* Y₂.₅Sc₂.₅Ge₃ (space group P6₃/mcm), chemically disordered alloy: DFT (r2SCAN) heat of mixing 32.5 meV/atom, regular-solution coefficient of the mixing energy 0.208 eV per shared site, density 5.05 g/cm3, volume in excess of the Vegard's law prediction 0.7 %
* Sc₅Si₂.₂₅Sn₀.₇₅ (space group P6₃/mcm), chemically disordered alloy: DFT (r2SCAN) heat of mixing 16.6 meV/atom, regular-solution coefficient of the mixing energy 0.236 eV per shared site, density 3.80 g/cm3, volume in excess of the Vegard's law prediction 0.1 %
* SrSi₀.₂₅Ge₀.₇₅O₃ (space group C2/c), chemically disordered alloy: DFT (r2SCAN) heat of mixing 2.5 meV/atom, regular-solution coefficient of the mixing energy 0.066 eV per shared site, density 4.17 g/cm3, volume in excess of the Vegard's law prediction 0.1 %
* Ge0.733Hg0.267Te (space group R3m), random alloy: r2SCAN+rVV10 heat of mixing 9.3 meV/atom, regular-solution coefficient of the mixing energy 0.095 eV per shared site, density 7.15 g/cm3, volume in excess of the Vegard's law prediction -0.2 %
* Pb0.743Cd0.257Se (space group Fm-3m), random alloy: r2SCAN+rVV10 heat of mixing 14.3 meV/atom, regular-solution coefficient of the mixing energy 0.149 eV per shared site, density 7.97 g/cm3, volume in excess of the Vegard's law prediction 0.3 %
* Hg₀.₁₁₄Zn₀.₈₈₆Te (space group F-43m), chemically disordered alloy: r2SCAN+rVV10 heat of mixing 4.1 meV/atom, regular-solution coefficient of the mixing energy 0.081 eV per shared site, density 6.01 g/cm3, volume in excess of the Vegard's law prediction -0.2 %
* Bi₁.₄₆₇Sb₀.₅₃₃Te₃ (space group R-3m), chemically disordered alloy: r2SCAN+rVV10 heat of mixing 1.1 meV/atom, regular-solution coefficient of the mixing energy 0.014 eV per shared site, density 7.27 g/cm3, volume in excess of the Vegard's law prediction 0.0 %
* Mo0.5Sn0.5O2 (space group P42/mnm), random alloy: r2SCAN+U heat of mixing 15.5 meV/atom, regular-solution coefficient of the mixing energy 0.186 eV per shared site, spin magnetisation per atom 0.33 Bohr magnetons per atom, density 6.50 g/cm3, volume in excess of the Vegard's law prediction 0.3 %
* MgTe₀.₉₃₈O₀.₀₆₂ (space group P6₃mc), chemically disordered alloy: r2SCAN+rVV10 heat of mixing 52.2 meV/atom, regular-solution coefficient of the mixing energy 1.781 eV per shared site, density 3.84 g/cm3, volume in excess of the Vegard's law prediction -0.8 %
* GaN₀.₉₇₉Sb₀.₀₂₁ (space group P6₃mc), chemically disordered alloy: DFT (r2SCAN) heat of mixing 56.8 meV/atom, regular-solution coefficient of the mixing energy 5.564 eV per shared site, density 6.14 g/cm3, volume in excess of the Vegard's law prediction 0.0 %
* Ti₅Se₂Te₂ (space group I4/m), chemically disordered alloy: DFT (r2SCAN) heat of mixing 21.9 meV/atom, regular-solution coefficient of the mixing energy 0.197 eV per shared site, density 5.77 g/cm3, volume in excess of the Vegard's law prediction 0.7 %
* Sn₀.₈₈₁Ti₀.₁₁₉O₂ (space group P4₂/mnm), chemically disordered alloy: DFT (r2SCAN) heat of mixing 11.8 meV/atom, regular-solution coefficient of the mixing energy 0.336 eV per shared site, density 6.62 g/cm3, volume in excess of the Vegard's law prediction 0.1 %
* SrZr₀.₂₅Sn₀.₇₅O₃ (space group Pnma), chemically disordered alloy: DFT (r2SCAN) heat of mixing -6.0 meV/atom, regular-solution coefficient of the mixing energy -0.160 eV per shared site, density 6.13 g/cm3, volume in excess of the Vegard's law prediction 0.0 %
* Hf₀.₇₃₃Zr₀.₂₆₇S₃ (space group P2₁/m), chemically disordered alloy: r2SCAN+rVV10 heat of mixing 0.1 meV/atom, regular-solution coefficient of the mixing energy 0.003 eV per shared site, density 5.07 g/cm3, volume in excess of the Vegard's law prediction 0.1 %
* Bi₆Sb₂Te₉ (space group R-3m), chemically disordered alloy: r2SCAN+rVV10 heat of mixing 0.8 meV/atom, regular-solution coefficient of the mixing energy 0.009 eV per shared site, density 7.51 g/cm3, volume in excess of the Vegard's law prediction 0.1 %
* Sr₀.₆₂₅Ba₀.₃₇₅Gd₂O₄ (space group Pnma), chemically disordered alloy: DFT (r2SCAN) heat of mixing 4.5 meV/atom, regular-solution coefficient of the mixing energy 0.133 eV per shared site, spin magnetisation per atom 0.00 Bohr magnetons per atom, density 7.40 g/cm3, volume in excess of the Vegard's law prediction 0.2 %
* Mg0.875Zn0.125SiN2 (space group Pna21), random alloy: DFT (r2SCAN) heat of mixing -0.5 meV/atom, regular-solution coefficient of the mixing energy -0.017 eV per shared site, density 3.36 g/cm3, volume in excess of the Vegard's law prediction 0.0 %
* TaFe₀.₅Ru₀.₅P (space group Pnma), chemically disordered alloy: DFT (r2SCAN) heat of mixing 18.3 meV/atom, regular-solution coefficient of the mixing energy 0.219 eV per shared site, density 12.15 g/cm3, volume in excess of the Vegard's law prediction 0.4 %
* Si₀.₉₆₇Ta₀.₀₃₃C (space group F-43m), chemically disordered alloy: DFT (r2SCAN) heat of mixing 46.9 meV/atom, regular-solution coefficient of the mixing energy 2.912 eV per shared site, spin magnetisation per atom 0.00 Bohr magnetons per atom, density 3.59 g/cm3, volume in excess of the Vegard's law prediction 0.1 %
* Zr0.25Hf0.75Ge2 (space group Cmcm), random alloy: DFT (r2SCAN) heat of mixing -0.1 meV/atom, regular-solution coefficient of the mixing energy -0.002 eV per shared site, density 9.33 g/cm3, volume in excess of the Vegard's law prediction 0.0 %
* ScAg₃Au (space group I4/m), chemically disordered alloy: DFT (r2SCAN) heat of mixing -32.4 meV/atom, regular-solution coefficient of the mixing energy -0.216 eV per shared site, density 10.6 g/cm3, volume in excess of the Vegard's law prediction -0.1 %
* YN0.233S0.767 (space group Fm-3m), random alloy: DFT (r2SCAN) heat of mixing 50.9 meV/atom, regular-solution coefficient of the mixing energy 0.569 eV per shared site, density 4.93 g/cm3, volume in excess of the Vegard's law prediction 1.1 %
* In₀.₅Sc₁.₅O₃ (space group Ia-3), chemically disordered alloy: DFT (r2SCAN) heat of mixing 19.5 meV/atom, regular-solution coefficient of the mixing energy 0.259 eV per shared site, density 4.70 g/cm3, volume in excess of the Vegard's law prediction 0.2 %
* Pb0.938Fe0.062S (space group Fm-3m), random alloy: r2SCAN+rVV10 heat of mixing 21.3 meV/atom, regular-solution coefficient of the mixing energy 0.728 eV per shared site, spin magnetisation per atom 0.00 Bohr magnetons per atom, density 7.38 g/cm3, volume in excess of the Vegard's law prediction 1.8 %